| formula | symmetry | system | method | remark | result |
|---|---|---|---|---|---|
| α-GaN | - | defect pair of Zn incorporated on the Ga sublattice and Zn incorporated on the Ga sublattice (Zn$_\text{Ga}$–Zn$_\text{Ga}$), charge -1, spin 1/2, about Cs symmetry, nucleus: Ga with 4 N at 1.92 to 1.95 Å, 3.7 Å from the atom with the most spin, mean of 2 alike | HSE06 hybrid DFT | the isotropic part lacks core polarization | ⁶⁹Ga A-tensor eigenvalue of least magnitude -16.7 MHz; ⁶⁹Ga principal hyperfine coupling constant (second largest in magnitude) -17.5 MHz; largest-magnitude principal value of the ⁶⁹Ga hyperfine tensor -18.0 MHz |
| monoclinic ZrO2 | P21/c | F on O's site next to Sr on Zr's site, charge 0, spin 1/2, on the O site with 3 Zr at a mean 2.09 Å, about C1 symmetry, nucleus: Sr with 1 F at 2.30 Å and 6 O at 2.32 to 2.48 Å, part of the defect, 2.38 Å from the atom with the most spin | DD-PBE0 on HSE06 geometries | this charge is never the stable one | ⁸⁷Sr QCC (eQV_zz/h) -65.7 MHz; spin-up minus spin-down electron count in the atom's Voronoi cell 0.017 electrons |
| S at the Ru(0001)/bilayer graphene coincidence interface | - | solute on the most compressed Ru site, 0.82 nm² per solute atom, 13:16 surface-cell match, 13.9° rotation, graphene strain -1% and -1% | r2SCAN+rVV10 | not checked against measurements; an idealized interface, with no sites tried inside the graphene | segregation energy from substitutional solution in bulk ruthenium (negative when the solute is bound) -2.14 eV |
| amorphous In-Ga oxide (In:Ga = 3:1) | - | O atom (neighbours Ga at 1.97 Å (which has 5 O), Ga at 2.05 Å (6 O), In at 2.33 Å (6 O), In at 2.33 Å (6 O)), defect-free, quenched sample 6, 1 eV broadening, energy scale calibrated to ZnO's measured peak | r2SCAN with a full core hole | not checked against measurements; a learned potential made the glass | O K-edge absorption cross section at the 1st of 3 peaks 0.94 Mb; O K-edge XAS intensity at the top of peak 2 of 3 (as a cross section) 0.60 Mb; O K-edge NEXAFS cross section at the 3rd of 3 maxima 0.92 Mb |
| a-HfO$_2$/a-InGaZn$_4$O$_7$ stack | - | O atom (bonded to 1 H at 0.98 Å, 1 Ga at 1.87 Å, 1 Zn at 2.22 Å and 1 In at 2.30 Å; bonded to the added H; 2.3 Å into the amorphous InGaZn4O7 from the interface) at a Zn vacancy with added H (charge +2; spin moment 1 μB; 2.5 Å into the amorphous InGaZn4O7 from the interface) in a stack | r2SCAN ΔSCF on HSE06 geometries | atoms' shifts narrowly missed their lab check; one small model of the interface; the mean of any spin-split line; includes a wider rearrangement of the stack; atoms move off their sites; the passivant doesn't stay bonded at the defect | E$_B$(O 1s, with defect) − E$_B$(O 1s, same atom without defect) 1.70 eV |
| bilayer of HfSSe (Se-Hf-S from the bottom) on GaSe in AbbA AbC stacking | - | stacking listed bottom to top, anions in uppercase, layers strained to a common in-plane lattice constant | HSE06-D3(BJ) on r2SCAN+rVV10 geometries | not checked against measurements; sensitive to the layer spacing, which this method didn't relax | ΔE relative to the AbbA BcA configuration 114.01 meV per unit cell |
| zinc blende Al0.75Sc0.25N with P on 4.17% of the anion sites | - | stress-free, one quasi-random Al36Sc12P2N46 cell | HSE06 on r2SCAN+rVV10 geometries | not checked against measurements | VBM relative to wurtzite, aligned at the anions 0.16 eV; CBO with respect to the wurtzite phase (anion-aligned, positive if higher than in wurtzite) -0.47 eV |
| gaseous SnCl3(SMe) | - | name: trichloro(methanethiolato)tin | binary-encounter-Bethe (BEB) theory on G0W0 levels//ωB97X-D3(BJ) | not checked against measurements | k$_{iz}$ (Maxwellian, T$_e$ = 2 eV) 4.2e-16 m³/s; k$_{iz}$ (Maxwellian, T$_e$ = 3 eV) 3.9e-15 m³/s; k$_{iz}$ (Maxwellian, T$_e$ = 5 eV) 2.8e-14 m³/s; k$_{iz}$ (Maxwellian, T$_e$ = 10 eV) 1.5e-13 m³/s |